formula & symmetry & system & theory & result \\
\hline
Li3Ca2SbO6 & C2/m & - & r²SCAN & shear modulus G 46 GPa; elastic modulus 116 GPa \\
BaMg$_2$Bi$_2$ & No. 164 & - & r²SCAN & heat of formation -0.8 eV per atom \\
BaInAlTe$_4$ & No. 125 & - & r²SCAN+rVV10 & K$_0$ 24 GPa \\
Hf3MnN & Cmcm & double counting: fixed, kelvin: 600 & r²SCAN+DMFT at 600 K with a fixed double counting, paramagnetic & DMFT-calculated electronic gap of the paramagnet 0.0 eV; maximum instantaneous local moment along a single axis (DMFT) 2.23 μ_B \\
spinel MgMn$_2$O$_4$ & No. 141 & (001)-oriented surface & r²SCAN & surface energy γ 0.9 J/m2 \\
Mg$_7$Al$_{22}$O$_{40}$ & No. 8 & - & diffusion Monte Carlo on cohesion (with LDA's fixed nodes) & cohesive energy E$_{coh}$ from diffusion quantum Monte Carlo 6.19 eV per atom \\
K$_2$Sn$_2$S$_5$ & No. 15 & (021)-oriented surface & r²SCAN+rVV10 & surface energy γ 0.3 J/m2 \\
SnVO$_4$ & No. 109 & start: HSE06 & spin-polarised G0W0 from HSE06 & separation between the conduction band edge and the lowest unoccupied d level in G₀W₀ starting from HSE06 0.00 eV \\
Cu$_2$ZnSe$_2$S & No. 36 & (010)-oriented surface & r²SCAN & WF 5.8 eV \\
Hf$_2$TiN$_3$ & No. 139 & - & r²SCAN & K$_0$ 276 GPa \\
MgGeP$_2$ & No. 122 & (110)-oriented surface & r²SCAN & surface energy γ 0.8 J/m2 \\
Ca$_2$GaGeN & No. 11 & - & r²SCAN & shear modulus G 43 GPa; elastic modulus 104 GPa \\